Crystal	Symmetry	Method	Shear elastic modulus [GPa]	E [GPa]
Y6Ni16Ge7	Fm-3m	r2SCAN meta-GGA	65	169
Pd6Mg2B	Fm-3m, #225	r2SCAN meta-GGA	56	149
Be8Hf9Te8	P-3m1	r2SCAN+rVV10	45	111
Pd7Fe5	C2/m, #12	r2SCAN meta-GGA	55	150
V7Ti5O28	R3, #146	r2SCAN+U	32	83
Y3Al	Cmcm	r2SCAN meta-GGA	33	80
WSi2O7	P4_22_12, #94	r2SCAN meta-GGA	51	126
W2Re3O2N8H5	Cm	r2SCAN+rVV10	61	161
wurtz-kesterite copper zinc silicon sulfide	-	r2SCAN meta-GGA	39	101
Ta2ScN	I4/mmm, #139	r2SCAN meta-GGA	93	241
Cu3YI6	P-31c, #163	r2SCAN meta-GGA	6	15
PbTi(PO4)2	C2/c	r2SCAN meta-GGA	43	104